Computed values

With r2SCAN-L, we obtain for a Zr atom occupying a Ti lattice site in Al5CuTi (R3m) (1/4 substitution) (remark: doubtful: it includes the strain energy of another functional's geometry) a substitution energy E_sub of 0.24 eV.
Calculations on a sheet of InSbSSe2 with DFT-LDA (remark: doubtful) yield an E_vac − E_VBM of 5.57 eV.
With r²SCAN, we obtain for the (110) surface of Y3Ru2Zn (P4/mmm) (9.6 Å film) a work function of 3.58 eV.
With GGA-PBEsol, we obtain for a (110) slab of PuK2Cl6 (C2/m) (5.9 Å thick film) an E_vac − E_VBM of 5.95 eV.
With mBJ, we obtain for SrSnO3 (Imma) a calculated largest Eg near the Fermi energy of 3.112 eV and a calculated HOMO-LUMO gap of 3.112 eV. In the lab, SrSnO3 (Pnma) shows a band gap of 3.93 eV.
Calculations on CoRuNb (P63/mmc) with GGA-PBEsol yield a formation energy of -0.24 eV atom⁻¹.
With optB88-vdW, we obtain for HgCa2Br6 (C2/m) a calculated largest Eg near the Fermi energy of 1.880 eV and a calculated HOMO-LUMO gap of 1.880 eV.
Calculations on Ni substituting for Ir in BaIr2RhGa4 (R-3m) (1 in 8) with r²SCAN yield a mean density of states in a window of roughly ±0.4 eV centred on EF of 0.408 states/eV per atom.
With GGA-PBEsol, we obtain for a (100) slab of ordered PbSe0.75Te0.25 (Imm2) (9.3 Å thick film) an average nearest-neighbour interatomic distance of 2.953 Å, a slab thickness d between the centres of the outermost atoms of 6.409 Å and a shortest interatomic distance of 2.899 Å.
With GGA-PBEsol, we obtain for Bi2ZrHf3As2 (P3m1) a wavenumber of the lowest-lying optical phonon at the Brillouin zone centre (negative if imaginary) of 68.55 cm^-1.
Calculations on Zn4Ir4YLa3Ca4 (C2) with r²SCAN yield an average volume per atom of 24.1 Å^3/atom.
Calculations on Ti2SiAsTe2 (P-4m2) with HSE06+D3(BJ) yield a mean density of states in a window of roughly ±0.2 eV centred on EF of 0.273 states/eV per atom.
With GGA-PBEsol, we obtain for Zn2Cd2S3Te (P3m1) a calculated electronic band gap of 0.29 eV.
Calculations on a Pt atom occupying a Fe lattice site in Al7Co2Fe2 (C2/m) (1/6 substitution) with GGA-PBEsol yield a mean density of states in a window of roughly ±0.4 eV centred on EF of 0.566 states/eV per atom, a spin polarisation of the electronic states near the Fermi level of -11.49 %, a total spin moment per cell of 4.36 μ_B and a maximum spin magnetic moment on a single atom of 1.093 μ_B.
With GGA-PBEsol, we obtain for a (110) slab of ordered LiBr0.5I0.5 (I-42d) (10.7 Å thick film) a surface formation energy of 0.17 J m-2.
Calculations on a neutral vacancy on the Ta sublattice in TaZr2Ge2 (P4/mbm) (40-atom simulation cell, with respect to the elemental phases) with r²SCAN yield a formation energy E_f of 2.38 eV.
Calculations on a sheet of Zr3Se4Te2 (C2/m) (1-layer-thick film) with DFT-LDA yield a calculated electronic band gap of 0.00 eV.
Calculations on a neutral P vacancy in Na2AgPO4 (I-42m) (32-atom cell) with GGA-PBEsol yield a total spin moment per cell of 1 μ_B and a maximum spin magnetic moment on a single atom of 0.177 μ_B.
With PET-OMat-S+D3(BJ) (machine-learned potential), we obtain for Au substituting for Cd (site 2 of 2) in AcCd2BiO6 (R3) (1 in 6) a substitution energy E_sub of 2.87 eV.
Calculations on SrMg6Al2 (P4/mmm) with r²SCAN yield a single-crystal elastic constant C33 of 51.53 GPa, a single-crystal elastic constant C44 of 34.40 GPa, a Poisson's ratio (Voigt–Reuss–Hill average) of 0.256, a polycrystalline P-wave velocity of 5.768 km/s, a shear sound speed (polycrystalline) of 3.303 km/s and a Debye temperature ΘD from the average sound velocity of 377.5 K.
Calculations on the (110) surface of Y3Te2Se (I4/mmm) (11.8 Å film) with HISS yield a work function of 2.97 eV.
Calculations on a Mg atom occupying a Pt lattice site in L12 Ni3Pt (Pm-3m) (1/8 substitution) with GGA-PBEsol yield a mean density of states in a window of roughly ±0.4 eV centred on EF of 1.454 states/eV per atom, a total spin moment per cell of 17.62 μ_B and a maximum spin magnetic moment on a single atom of 0.664 μ_B.
Calculations on Co2Ir3Al5 (C2/m) with HSE yield a mean density of states in a window of roughly ±0.4 eV centred on EF of 0.270 states/eV per atom.
Calculations on CrCuSrS3 (P21/m) with r²SCAN yield an a-axis length of 7.565 Å, a b of 3.744 Å, a cell parameter along the c axis of 8.469 Å and an angle between the a and c axes of the conventional cell of 106.7 deg.